First-principles data

Within r2SCAN+rVV10, La4RhAsTe2 (P2/m, monoclinic) is found to have an energy of formation of -1.54 eV/atom.
C10H14O2 (Cc) was studied in r2SCAN+rVV10, where its energy of formation equals -0.23 eV/atom.
Within DFT-r2SCAN, La2Cu3Ga (Pmm2) is found to have an energy of formation of -0.33 eV/atom.
Within DFT-r2SCAN, Zr4CuAs (P4/mcc, tetragonal) is found to have an energy of formation of -0.55 eV/atom.
Within r2SCAN+U, FeAmTeO6 (P-31c, trigonal) is found to have an energy of formation of -2.01 eV/atom.
Ba3GdRe2O9 (P6_3/mmc, hexagonal) was studied in DFT-r2SCAN, where its energy of formation equals -2.69 eV/atom.
Within DFT-r2SCAN, Sc4IrAg3 (P4/mmm) is found to have an energy of formation of -0.48 eV/atom.
CsGaUBr6 (P-31c, trigonal) was studied in r2SCAN+U, where its energy of formation equals -1.50 eV/atom.
TaNi2Rh (Amm2, orthorhombic) was studied in DFT-r2SCAN, where its energy of formation equals -0.44 eV/atom.
Y3ZnC (Pnma, orthorhombic) was studied in DFT-r2SCAN, where its energy of formation equals -0.39 eV/atom.
Within DFT-r2SCAN, Mg2SbH (P2_1/m, monoclinic) is found to have an energy of formation of -0.36 eV/atom.
C13H11BF2N2O (P-1, triclinic) was studied in r2SCAN+rVV10, where its energy of formation equals -0.36 eV/atom.
NiRh6Pt (P4/mmm, tetragonal) was studied in DFT-r2SCAN, where its energy of formation equals 0.01 eV/atom.
Within DFT-r2SCAN, La6Cu2Ag (Immm, orthorhombic) is found to have an energy of formation of -0.11 eV/atom.
RbTlTe2Se4 (I-42m, tetragonal) was studied in r2SCAN+rVV10, where its energy of formation equals -0.36 eV/atom.
YSc2In9 (P4/mmm, tetragonal) was studied in DFT-r2SCAN, where its energy of formation equals -0.44 eV/atom.
Within DFT-r2SCAN, NiRh5 (Pmmm, orthorhombic) is found to have an energy of formation of 0.02 eV/atom.
Within r2SCAN+rVV10, C30H22N2 (P-1, triclinic) is found to have an energy of formation of 0.04 eV/atom.
Within DFT-r2SCAN, La3Co4Al2 (C2/m) is found to have an energy of formation of -0.17 eV/atom.
Within r2SCAN+rVV10, GdSbI6 (C2, monoclinic) is found to have an energy of formation of -0.98 eV/atom.
Within r2SCAN+rVV10, C26H20N2O4S4 (P-1, triclinic) is found to have an energy of formation of -0.12 eV/atom.
Within r2SCAN+rVV10, RbIn2AcBr6 (R3, rhombohedral) is found to have an energy of formation of -1.56 eV/atom.
Within DFT-r2SCAN, La2Ag2O5 (C2/m, monoclinic) is found to have an energy of formation of -2.11 eV/atom.
Within r2SCAN+U, Cs2TlCoF6 (Immm, orthorhombic) is found to have an energy of formation of -2.53 eV/atom.